Calculated properties

r2SCAN meta-GGA run on IrSi (space group No. 62), ruthenium diffusion by exchange with a vacancy, replacing iridium, paired with an iridium vacancy, b the shortest and c the longest axis finished: Bader charge of Ru in the lowest-energy configuration = -0.57 e, Ru magnetic moment in the lowest-energy configuration = 0 μ_B, ground-state relaxation volume = -4.9 Å3, d_min(Ru-Si) in the lowest-energy configuration = 2.38 Å, d_min(Ru-Ir) in the lowest-energy configuration = 2.83 Å
r2SCAN meta-GGA run on amorphous oxide with a metal composition of In:Ga:Zn = 1:4:1, Ga atom (bonded to 4 O; 3.75 Å from the defect) at an O vacancy (charge +2; the missing O was bonded to 2 Ga and 1 Zn; nearest metals Ga at 2.2 Å, Zn at 2.5 Å, Ga at 2.9 Å, Ga at 3.0 Å and Ga at 3.2 Å) (remark: not checked against measurements; a learned potential made the glass; includes a lasting rearrangement of the glass; without the cell's charged background, about 0.2 eV higher per unit of positive charge; with the core hole its sign may differ) finished: Ga 1s BE shift (initial state only) vs. mean Ga BE of the defect-free film = 0.27 eV, initial-state Ga 1s core-level shift (CLS) from the same atom's binding energy in the pristine structure = -0.19 eV
PBEsol on HSE06 geometries run on monoclinic HfO₂ (space group No. 14), barium–tantalum complex (Ba_Hf–Ta_Hf), charge 0, spin 1/2, about C1 symmetry, nucleus: Ta with 7 O at 1.85 to 2.24 Å, part of the defect, 4.68 Å from the atom with the most spin (remark: transition-metal guests' couplings missed their lab check; this charge is never the stable one; the isotropic part lacks core polarization) finished: A_dip(¹⁸¹Ta) (A∥ = A_iso + 2A_dip) = 0.09 MHz
HSE06 hybrid DFT run on Y-doped polar orthorhombic Hf₀.₂₅Zr₀.₇₅O₂ (Pca2₁) with Y on 6.25% of cation sites and charge-compensating vacancies on 1.56% of O sites, at zero stress, single quasirandom Zr₂₃Hf₇Y₂O₆₃ supercell without domain walls, tensor axes: 1 long axis, 3 along P (P = 0 in fluorite) (remark: not checked against measurements) finished: elastic tensor component C44 = 85 GPa, elastic tensor component C55 = 73 GPa, elastic tensor component C66 = 110 GPa
r2SCAN meta-GGA run on a-GaZnO (Ga:Zn = 1:1), Zn atom (bonded to 4 O; 2.11 Å from the defect) at an O vacancy holding one H (charge +1; as H on metal; the missing O was bonded to 1 Ga and 3 Zn; nearest metals Zn at 2.0 Å, Zn at 2.0 Å, Ga at 2.1 Å, Zn at 2.1 Å and Ga at 3.2 Å) (remark: such values missed their lab check; a learned potential made the glass; the sign means little, as η is near 1) finished: zinc-67 quadrupolar coupling C_Q = 22.9 MHz, electric-field-gradient (EFG) asymmetry η = 0.98
PBEsol ΔSCF on r²SCAN+rVV10 geometries run on Co(0001) (clean surface), surface Co atom (bonded to 9 Co, and to Cl of the adsorbate; 0.1 Å above the adsorbate-free surface's top heavy atom; one of 6 alike) beside intact adsorbed TiCl4, at a coverage of 1.19/nm² (remark: its lab check passed, but had no case like this; its calibration, in a metal, may not carry over; about the mean of a spin-split line) finished: Co 2p3/2 binding energy (referenced to the Fermi level, calibrated to one measured line) = 778.11 eV
r²SCAN+rVV10 run on parallel bilayer of GaSe with its upper layer shifted 5/12 of the cell's long diagonal from AbbA AbbA stacking, under a vertical pressure of 1 GPa, sites lettered from the bottom, anions in capitals, AbbA BccB is at 1/3 (remark: not checked against measurements) finished: ΔE (ΔH) relative to AbbA BccB stacking = 12.50 meV per unit cell, interlayer spacing d (between the facing atomic planes) = 3.189 Å, out-of-plane potential difference (top minus bottom, in vacuum) = -16.8 mV
PBEsol on HSE06 geometries run on monoclinic ZrO2 (space group P21/c), Os on Zr's site, charge 0, spin 1, about C1 symmetry, nucleus: Zr with 7 O at 2.05 to 2.26 Å, 3.19 Å from the atom with the most spin (remark: not checked against measurements) finished: C_Q(⁹¹Zr) = -21.4 MHz
HSE06 hybrid DFT run on interfacial Ge dangling bond (Si₂Ge back-bonds) at SiO₂ on unstrained Si₀.₅Ge₀.₅(001), 0.5 Å into the Si0.5Ge0.5 from interface 2, total charge 0, reaction: Ge-H → bare Ge + H in a nearby bond (remark: one path at one site in one model; the climb out of an intermediate well exceeds this barrier; more than one step, with one saddle converged; the products have a lower arrangement; this method missed its lab check) finished: reverse activation energy = 0.31 eV
ωB97M-V/C-PCM//B3LYP-D4 run on aqueous cleavage of the Si-C bond of SiH-CH2 at a corner of the cage Si4(CH2)6, whose other corners bear H (a cluster model of SiC) by HF, microsolvated by 3 additional H2O, c(etchant) = 1 mol/L, direct path without an adduct (remark: this method missed its lab check) finished: Gibbs free energy of activation ΔG‡ at 25 °C for the greatest climb from the reactants or any previously reached minimum = 204.2 kJ mol⁻¹, log10 of the per-bond transition state theory rate in s⁻¹ at 25 °C in 1 M etchant = -23.0
r²SCAN+rVV10 run on t-phase Hf₀.₅Zr₀.₅O₂ (P42/nmc) with 6.25% Ba (cation-site basis) and 3.12% compensating O vacancies (O-site basis), film constrained in plane to the (111) net of the polar phase, biaxially strained by -2%, own lowest-energy orientation, alloy modeled by one Hf₁₅Zr₁₅Ba₂O₆₂ SQS (remark: this method missed its lab check; the tetragonal cell is distorted, and is tetragonal only on average) finished: relative energy (polar Pca2_1 film = 0) = -23.9 meV per formula unit
ωB97M-V//r²SCAN+rVV10 run on β-PbF2(111), reaction Pb* + 2 F* + 2 Hacac(g) → Pb vacancy + Pb(acac)2(g) + 2 HF(g) at a top Pb atom (originally bonded to 7 F), 1.35 nm² cell (remark: r2SCAN+rVV10 missed its lab check on which materials etch; may include a rearrangement of the surface; the vacancy's form may be peculiar to r2SCAN+rVV10) finished: overall energy of reaction per atom etched = 2.44 eV
DD-RSH-CAM run on HfZrO4 (space group P21), interstitial Pd, an ordered alloy (remark: a lower state may be missing; less sure for a partly filled d or f shell; a charge may not be stable; the guest may have taken a host atom's site; this method missed its lab check) finished: (2−/3−) defect level above the top of the valence band = 5.84 eV, (2−/3−) defect level below the bottom of the conduction band = 0.88 eV
r²SCAN with HSE06 band edges run on InAlP2 (space group P-4m2), interstitial Pt (remark: a lower state may be missing; spin-orbit coupling matters here, and is left out; less sure for a partly filled d or f shell) finished: (+/0) defect level above the top of the valence band = 0.55 eV, donor ionization energy (+/0) = 1.72 eV
HSE06 hybrid DFT run on β-Ga2O3 (space group C2/m), N on O's site next to a vacancy of Ga, on the Ga site with 4 O neighbours at a mean 1.84 Å and the O site with 3 Ga neighbours at a mean 1.91 Å, net spin 1 μB at charge +3 and 0 μB at charge +2, in a metastable form at charge +2 (remark: one charge is never the lowest (negative U); the same atoms are lower as another defect; it has rearranged away from the named sites; the host also self-traps holes; such barriers missed their lab check, and real ones can be far lower) finished: classical h⁺ capture barrier (CCD curve crossing, q_initial = +2) = 0.00 eV, non-radiative hole-capture barrier by Marcus theory, starting from charge state +2 = 0.00 eV
TASK run on O-decorated V_As near the interface between Al₂O₃ and cation-terminated In₀.₅Ga₀.₅As(001), 2.0 Å from interface 1 into the In₀.₅Ga₀.₅As, whose upper (001) face is cation-terminated and abuts Al₂O₃ (remark: one site in one model; shallow levels aren't counted; includes a wider rearrangement of the stack) finished: most stable defect charge state with the Fermi energy at the valence-band maximum of In₀.₅Ga₀.₅As = 1 e, thermodynamically stable charge state at E_F = E_CBM in In₀.₅Ga₀.₅As = -1 e
r²SCAN on r²SCAN+rVV10 geometries run on 2H-MoSe2 (P63/mmc) with Sb on 6.25% of the Se sites (2.0×10²¹ cm⁻³), bulk layered crystal, periodic array of neutral dopants, at the undoped r2SCAN+rVV10 lattice, no spin-orbit coupling (remark: not checked against measurements) finished: mag. moment/dopant = 0.67 μ_B, local magnetic moment of Sb = 0.10 μ_B, magnetic moment on the atoms neighboring Sb = 0.26 μ_B
r2SCAN meta-GGA run on wurtzite GaN (space group P63mc), Sn on Ga's site next to interstitial F, charge 0, Cs symmetry, atom: the defect's F, with 2 Ga, 1 Sn and 6 N as neighbours finished: on-site IFC along the stiffest principal axis (rest of the lattice fixed) = 19.7 eV/Å², on-site force constant along the intermediate principal axis (all other atoms fixed) = 15.0 eV/Å², on-site force constant along the softest direction (all other atoms fixed) = 11.6 eV/Å²
r²SCAN molecular dynamics run on restructured bare β-Si₃N₄(0001) surface, one impact of a neutral 25 eV Ar atom, normal incidence, impact parameters 0.67 Å to N (0.5 Å deep) and 1.64 Å to Si (0.9 Å deep), slab at 0 K, depth measured from the topmost host atom, positive inward (remark: one trajectory, not a mean) finished: potential energy change at 295.5 fs = 5.47 eV
r2SCAN meta-GGA run on O vacancy with added 2 F near the interface of SiO2 on the polar faces of 4H-SiC, 3.1 Å deep in amorphous SiO₂ measured from interface 1, SiO₂ on the (0001) Si face of 4H-SiC (remark: one site in one model; its depth differs with its charge; not checked against measurements) finished: binding energy (positive if bound) relative to 2 separate atoms of interstitial F 3.2 Å into the amorphous SiO2 (Fermi level at the VBM of 4H-SiC) = 9.06 eV, binding energy (positive if bound) relative to 2 separate atoms of interstitial F 3.2 Å into the amorphous SiO2 (Fermi level at mid-gap of 4H-SiC) = 6.78 eV, binding energy (positive if bound) relative to 2 separate atoms of interstitial F 3.2 Å into the amorphous SiO2 (Fermi level at the CBM of 4H-SiC) = 4.17 eV
a mean-field microkinetic model on RPBE//rev-vdW-DF2 (worse than guessing on published processes) run on thermal MoI₄–Si₂H₆ ALD cycle for MoSi₂ on the Mo/Si-terminated (110) face of tetragonal MoSi₂, doses: 10 Pa for 2 s then 100 Pa for 10 s, with 5 s purges (remark: this model missed its lab check; growth from the precursor alone may be false; some by-products' volatility is assumed; no growth of MoSi2; that may be false, as this functional puts deposition too far uphill) finished: net Mo deposition per ALD cycle at 100 °C = 0.00 atoms/nm², net Si deposition per ALD cycle at 100 °C = 0.00 atoms/nm², net Mo deposition per ALD cycle at 200 °C = 0.028 atoms/nm², net Si deposition per ALD cycle at 200 °C = 0.056 atoms/nm²
r²SCAN+rVV10 run on initially bare amorphous InGaZnO4, after adsorbing 3.4 HCl per nm², 1.16 nm² cell (remark: a rebuilt layer, which a real surface needn't reach; one patch of a glass that a learned potential made) finished: mean net atomic charge (Bader) of added Cl with 1 Ga neighbours = -0.61 e, mean length of the Cl-Ga bonds formed by added Cl with Ga coordination number 1 = 2.145 Å
RPBE//r²SCAN+rVV10 run on a-Si₂N₂O slab carrying 1.7 NH₂, 3.4 OH and 3.4 NH per nm² of surface, etch step (*NH)(*O)Si(OH)2 + H2O(g) + H2O(g) → (*O)Si(OH)3 + *NH2 + H2O(g) (H2O breaking the Si-N back bond, with a second H2O as the proton's relay; once the site has reacted with 1 H2O), reacting Si initially has nearest neighbors O at 1.62, 1.63 and 1.66 Å and N at 1.71 Å and loses its bond to the one at 1.71 Å, 1.18 nm² cell (remark: r2SCAN+rVV10 missed its lab check on barriers; a higher saddle may lie on the way; its edge-sharing tetrahedra may be unusually reactive; one patch of a glass that a learned potential made; one site of one small amorphous model; the surface is metastable, as it has a lower form) finished: activation energy E_a with respect to the adsorbed reactant state = 2.22 eV, E_TS (relative to separated reactants) = 1.51 eV, reverse activation barrier with respect to the adsorbed final state = 0.46 eV, maximum energy increase from any state to any later state along the reaction path, counting desorption = 2.22 eV
r2SCAN meta-GGA run on Mo (space group No. 229), ordered alloy formed by replacing 1 out of every 16 Mo atoms with Ti, Mo₁₅Ti (Pm-3m), neutral cell finished: mean a-axis lattice parameter in terms of the host cell = 3.151 Å
TASK on r²SCAN geometries run on InAlP2 (P-4m2) with Si on 12.5% of the Al sites (1.4×10²¹ cm⁻³), ordered alloy, periodic array of neutral dopants, at the undoped r2SCAN lattice, no spin-orbit coupling (remark: the same calculation in HSE06 missed its lab check; the band edge that is followed isn't the host's outermost in this method) finished: calculated dopant-induced band-gap change ΔE_g between host-derived band edges = -0.096 eV
r2SCAN meta-GGA run on HfB2 (space group P6/mmm), Fe migration by the interstitial mechanism (remark: not checked against measurements; a structure wasn't relaxed in its final electronic state) finished: migration barrier within the (001) plane = 1.55 eV, migration barrier in all three dimensions = 2.08 eV, E_int − E_min, with E_int for the true interstitial and E_min for the lowest-energy form, on a host site = 1.04 eV, E_m for the direct interstitial mechanism, solute never residing on a host site = 0.51 eV
HSE06 (relaxed in HSE06) run on H_O in a-InSbO (In:Sb = 5:1), site-averaged value (remark: a learned potential made the glass; not checked against measurements; the RPA puts such levels lower in energy; some of its traps are shallow in r2SCAN, and may ionise in a larger cell) finished: (+/−) defect level below the bottom of the conduction band = -0.75 eV, energy separation E_C − E_T for the +1/-1 transition, each charge state having made any downhill hop = -1.10 eV
DFT (PBEsol) run on wz-AlN:Mg,Sn with 25% Mg and 25% Sn as percentages of all cation sites, 0 GPa, one Al₂₄Mg₁₂Sn₁₂N₄₈ quasirandom supercell, spatially uniform +P to −P switching through P6_3/mmc (remark: not checked against measurements) finished: ferroelectric switching barrier = 182.1 meV per formula unit, energy of the switched state referenced to the as-built state, dopants staying on the same sites = 1.2 meV per formula unit, half of the polarisation reversal 2P_s along the c-axis = 120.8 μC/cm2
rev-vdW-DF2 run on reaction Pt(CO)* → Pt* + CO* on Si-terminated PtSi(011) (axes b < a < c) precovered with 5.1 Cl per nm², lateral cell area: 1.58 nm² (remark: this method missed its lab check on clean surfaces' barriers; the surface itself rearranges) finished: activation energy from the adsorbed reactant = 1.45 eV, reverse reaction barrier with respect to separately adsorbed products = 0.08 eV, change in transition-state energy from the clean surface, with both energies relative to the gas = 0.59 eV
HSE06-D3(BJ) on r²SCAN+rVV10 geometries run on MgCl₂ (top)/HfS₂ (bottom) bilayer with antiparallel alignment and AbC BaC stacking, site letters run upward, cations lowercase and anions uppercase, layers constrained to equal in-plane lattice constants (remark: not checked against measurements; sensitive to the layer spacing, which this method didn't relax) finished: E − E(AbC AcB) = 8.12 meV per unit cell
HSE06 hybrid DFT run on 2H-WSe₂, oxygen–hydrogen complex (O_Se–Hᵢ), 2H stacking, experimental cell dimensions, defect charge +1, trigonal C3v configuration finished: O–H bond length at the defect = 0.968 Å
DFT-LDA run on ZrO₂ (polar orthorhombic, No. 29) doped with La on 6.25% of cation sites and F on 3.12% of anion sites, σ = 0, Zr₃₀La₂O₆₂F₂ SQS (one configuration), homogeneous P reversal through P4_2/nmc (remark: the same calculation in r2SCAN+rVV10 missed its lab check; real films switch at far lower fields) finished: forward-switching intrinsic E_c, from the steepest gradient of the energy–polarization path = 7.5 MV/cm, intrinsic coercive field from the maximum slope of the switching path, backward = 7.1 MV/cm